DFT results

compound & system & functional & remark & core-level Ni 2p3/2 binding energy (from the Fermi level, calibrated to one measured line) [eV] \\
\hline
bare NiSi(010), in the setting Pnma, whose b is the shortest axis & surface Ni atom (bonded to 4 Si, and to Cl of the adsorbate; 0.2 Å above the adsorbate-free surface's top heavy atom) beside intact adsorbed SiH3Cl, coverage 0.89 per nm² & r2SCAN ΔSCF on r2SCAN+rVV10 geometries & its lab check passed, but had no case like this; the thin slab distorts; the surface is metastable, as it has a lower form; partly dissociated, with a bond stretched by over 18%; its calibration, in a metal, may not carry over; at best metastable, as a reacted form is lower & 852.92 \\